First-principles data

We ran HSE06 on r²SCAN geometries on an In atom (bonded to 6 O; 3.57 Å from the defect) at interstitial H (charge +1; as a hydroxyl; nearest metals Zn at 2.4 Å, Ga at 2.5 Å, In at 2.8 Å, In at 2.9 Å and Zn at 2.9 Å) in amorphous InGaZnO4 (remark: such values missed their lab check, which had only other elements; a learned potential made the glass; includes a lasting rearrangement of the glass) and found that its ¹¹⁵In nuclear quadrupole coupling constant (C_Q) is 120 MHz.